Simulation summary

[r²SCAN+rVV10] D023 Ag₃Mg (100), film thickness 4.1 Å (remark: doubtful): average DOS within approximately ±0.2 eV of the Fermi level = 0.442 states/eV per atom